c-Si, substitutional B dopant next to a substitutional Te dopant (B_{Si}–Te_{Si}), defect charge 0, Cs symmetry, near-C3v geometry by RPBE at r²SCAN's lattice => ⟨d(B–Si)⟩ (defect B, 3 neighbors, 64-site cell, 1 k-point) 2.068 Å